Computed values

r2SCAN gives an O atom (bonded to 2 In, 1 Ga and 1 Zn; 3.60 Å from the defect) at an O vacancy (charge 0; the missing O was bonded to 3 In and 1 Zn; nearest metals Zn at 1.7 Å, In at 1.8 Å, In at 2.6 Å, In at 3.1 Å and In at 3.3 Å) in a-InGaZnO4 cooled at a rate of 3 × 10¹² K/s (remark: not checked against measurements; a learned potential made the glass; with the core hole its sign may differ) a ΔE_B(O 1s, initial state) with respect to the pristine-film O average of -0.13 eV and an initial-state ΔBE(O 1s) vs. the same atom without the defect of -0.19 eV.